Computed values

scandium indium aluminum nitride (ScInAl2N4) (space group P2/m) | PBEsol | elastic Debye temperature 790.3 K